SrSiF6 (R-3); PBE; magnetization M: 0.0 Bohr magnetons per atom
V2BrCl3 (Pmmn, #59); r²SCAN+rVV10; magnetization M: 0.0 Bohr magnetons per atom
W2Br3Cl3 (Amm2, #38); r²SCAN+U+rVV10; magnetization M: 0.0 Bohr magnetons per atom
CaHgSn intermetallic (P6_3mc, #186); r2SCAN; magnetization M: 0.0 Bohr magnetons per atom
cesium palladium bismuth arsenide Cs2PdBiAs (Ama2, #40); r2SCAN; magnetization M: 0.0 Bohr magnetons per atom
cesium strontium platinum iodide CsSr3PtI5 (Pmmm, #47); rev-vdW-DF2; magnetization M: 0.0 Bohr magnetons per atom
stannite Cu2CdSiTe4 (I-42m, #121); r²SCAN+rVV10; magnetization M: 0.0 Bohr magnetons per atom
Hg2AuTe2Cl (C2, #5); r²SCAN+rVV10; magnetization M: 0.0 Bohr magnetons per atom
Heusler Co2VGa; r2SCAN; magnetization M: 0.5 Bohr magnetons per atom [measured: saturation moment per atom = 0.487 μB (L2_1)]
Fe3VO6 (P-1); r²SCAN+U; magnetization M: 0.0 Bohr magnetons per atom
LiBiO2 (Ibam); r²SCAN+D3; magnetization M: 0.0 Bohr magnetons per atom
barium manganese niobium oxide Ba3MnNbO7 (I4mm, #107); r²SCAN+U (remark: the magnetic order is undecided); magnetization M: 0.3 Bohr magnetons per atom
TmBO3 (Ama2, #40); r2SCAN (remark: 4f moments left out); magnetization M: 0.0 Bohr magnetons per atom
lead hafnium titanium oxide Pb2HfTiO6 (Pmm2, #25); HSE06; magnetization M: 0.0 Bohr magnetons per atom
Sc4PtGa12 intermetallic (Im-3m, #229); r2SCAN; magnetization M: 0.0 Bohr magnetons per atom
IrOF4 (C2/c, #15); HSE06+D3; magnetization M: 0.0 Bohr magnetons per atom